DFT results

We ran a calculation of effective masses (r2SCAN on HSE06's structure, without spin-orbit coupling) on bismuth orthosilicate in I-43d, No. 220 and found that its vertical energy spacing from the valence band edge to the next band below is 0.00 eV.

When NbO(PO4) in P212121 is calculated with hybrid DFT (HSE06), the theoretical direct band gap is 4.35 eV and the theoretical E_gap with SO coupling is 4.28 eV.

We ran PET-MAD, on structures that it relaxed and DFT didn't on the (0001) surface of Hf5N6 in P-3m1 (remark: on (0001), O next to Hf, H to N) and found that its co-adsorption energy of neighbouring H2O fragments from a machine-learning interatomic potential at its own optimised geometries is -1.64 eV.

When La4PoTe5 in Pmc21, No. 26 is calculated with r2SCAN+rVV10, the volume per atom is 34.6 Å³/atom.

When the (0001) surface of WSi2P2 in P63/mmc is calculated with DFT (r2SCAN) (remark: may be polar), the surface energy σ is 1.62 J/m^2.

When BaGeN2 in Cmce, No. 64 is calculated with hybrid DFT (HSE06), the theoretical direct band gap is 3.41 eV and the theoretical E_gap with SO coupling is 3.41 eV.

We ran DFT (r2SCAN) on Cu5TlS3 in Cmcm, No. 63 and found that its formation energy per atom is -0.26 eV/atom.

We ran DFT (r2SCAN) on Ga6Rh7La4 in Im-3m, No. 229 and found that its density is 8.73 g/cm^3, its ΔE vs. competing phases is 91 meV/atom, its cohesive energy Ec is 4.97 eV/atom and its density of states at the Fermi level is 0.50 per eV per atom.